Calculated properties

Fm-3m LaBi(100) on F-43m AlAs(110) was studied in r2SCAN+rVV10 with HSE06 band edges (remark: this method failed a lab check: a barrier's change between two metals on one substrate), where its Ec − EF at the interface equals 0.644 eV and its EF − Ev at the interface equals 1.34 eV.
Within r2SCAN with HSE06 band edges, Y3Si5 on GaAs(001) (remark: this method failed a lab check: a barrier's change between two contacts on one III–V crystal; this method failed a lab check: a barrier's change between two nitrides or other such compounds on Si or Ge) is found to have an Ec − EF at the interface of 0.378 eV and an EF − Ev at the interface of 0.847 eV.
Within r2SCAN+rVV10 with HSE06 band edges, SrN2O6 (100) with a Pt (100) overlayer (remark: this method failed a lab check: a barrier's change between two metals on one substrate) is found to have an Ec − EF at the interface of 1.83 eV and an EF − Ev at the interface of 3.95 eV.
the TaN (110)–single-layer GeS interface was studied in r2SCAN+rVV10 with HSE06 band edges (remark: the sheet didn't stay whole; this method failed a lab check: a barrier's change between two contacts, against spectra), where its Ec − EF at the interface equals 0.999 eV and its EF − Ev at the interface equals 1.40 eV.
Y2MoO6 (100) with a MoP2 (021) overlayer was studied in r2SCAN+rVV10 with HSE06 band edges (remark: this method failed a lab check: a barrier's change between two metals on one substrate), where its Ec − EF at the interface equals 0.484 eV and its EF − Ev at the interface equals 2.85 eV.
the Si (111)–Ca interface was studied in r2SCAN with HSE06 band edges, where its Ec − EF at the interface equals 0.485 eV and its EF − Ev at the interface equals 0.634 eV. In experiments on Ca on Si, the Schottky barrier for electrons is 0.4 eV (300 K, n-type, highest reported value).
BeSiN2 (100) with a TiN (100) overlayer was studied in r2SCAN+rVV10 with HSE06 band edges (remark: this method failed a lab check: a barrier's change between two metals on one substrate), where its Ec − EF at the interface equals 3.49 eV and its EF − Ev at the interface equals 3.01 eV.
Within r2SCAN+rVV10 with HSE06 band edges, monolayer PdS2 on CoSi2(110) (remark: the sheet didn't stay whole; this method failed a lab check: a barrier's change between two contacts, against spectra) is found to have an Ec − EF at the interface of 0.854 eV and an EF − Ev at the interface of 1.38 eV.
Ir(111) on KBr(001) (rock salt structure) was studied in r2SCAN+rVV10 with HSE06 band edges, where its Ec − EF at the interface equals 2.93 eV.
bixbyite-type Sc2O3 (110) with a CuAu (101) overlayer was studied in r2SCAN+rVV10 with HSE06 band edges, where its Ec − EF at the interface equals 2.71 eV.
Within r2SCAN+rVV10 with HSE06 band edges, Cd(0001) on SiO2(110) (rutile structure) is found to have an Ec − EF at the interface of 2.27 eV.
KLaO2 (10-14) with a Sb2Te (0001) overlayer, lattice match 2 was studied in r2SCAN+rVV10 with HSE06 band edges (remark: this method failed a lab check: a barrier's change between two metals on one substrate), where its Ec − EF at the interface equals 3.87 eV and its EF − Ev at the interface equals 1.26 eV.
I4/mmm In(001) on Pnma NdBO3(101) was studied in r2SCAN+rVV10 with HSE06 band edges (remark: this method failed a lab check: a barrier's change between two metals on one substrate; 4f levels left out), where its Ec − EF at the interface equals 2.40 eV and its EF − Ev at the interface equals 4.02 eV.
Within r2SCAN+rVV10 with HSE06 band edges, Fddd TiSi2(111) on Pm-3m KMgF3(100) (remark: this method failed a lab check: a barrier's change between two metals on one substrate) is found to have an Ec − EF at the interface of 4.31 eV and an EF − Ev at the interface of 5.49 eV.
Within r2SCAN+rVV10 with HSE06 band edges, P63/mmc NbSe2(0001) on Fmmm Cs2P3(001) (remark: this method failed a lab check: a barrier's change between two metals on one substrate) is found to have an Ec − EF at the interface of 1.33 eV and an EF − Ev at the interface of 0.0600 eV.
Within r2SCAN+rVV10 with HSE06 band edges, GeSe (100) with a RhSi (110) overlayer, lattice match 2 (remark: this method failed a lab check: a barrier's change between two metals on one substrate) is found to have an Ec − EF at the interface of 0.875 eV and an EF − Ev at the interface of 0.456 eV.
Within r2SCAN with HSE06 band edges, the ZnSe (110)–Ho interface (remark: this method failed a lab check: a barrier's change between two contacts on one III–V crystal; this method failed a lab check: a barrier's change between two nitrides or other such compounds on Si or Ge; 4f levels left out) is found to have an Ec − EF at the interface of 0.619 eV and an EF − Ev at the interface of 1.67 eV.
Within r2SCAN+rVV10 with HSE06 band edges, monolayer MoSe2 on Cd(10-10) (remark: this method failed a lab check: a barrier's change between two contacts, against spectra) is found to have an Ec − EF at the interface of 0.531 eV and an EF − Ev at the interface of 1.27 eV.
Within r2SCAN+rVV10 with HSE06 band edges, Pa-3 CuS2(100) on Fm-3m CoO(100) (remark: this method failed a lab check: a barrier's change between two metals on one substrate) is found to have an Ec − EF at the interface of 2.07 eV and an EF − Ev at the interface of 1.54 eV.
Within r2SCAN+rVV10 with HSE06 band edges, NiO (100) with a CrB (010) overlayer (remark: this method failed a lab check: a barrier's change between two metals on one substrate) is found to have an Ec − EF at the interface of 1.50 eV and an EF − Ev at the interface of 3.13 eV.
Within r2SCAN+rVV10 with HSE06 band edges, the W (110)–single-layer MoS2 interface (remark: the sheet didn't stay whole; this method failed a lab check: a barrier's change between two contacts, against spectra) is found to have an Ec − EF at the interface of 0.843 eV and an EF − Ev at the interface of 1.24 eV.
LaSeF (0001) with a PdTe (0001) overlayer, lattice match 4 was studied in r2SCAN+rVV10 with HSE06 band edges (remark: this method failed a lab check: a barrier's change between two metals on one substrate), where its Ec − EF at the interface equals -0.0286 eV and its EF − Ev at the interface equals 2.48 eV.
scheelite-type PbWO4 (101) with a Cu (001) overlayer was studied in r2SCAN+rVV10 with HSE06 band edges, where its Ec − EF at the interface equals 1.78 eV.
amorphous Al0.7Zr0.3O1.65 on GaN was studied in r2SCAN with hybrid band edges (remark: a learned potential made the glass; this method failed a lab check: barrier for electrons), where its CBO (barrier for electrons) equals 2.26 eV.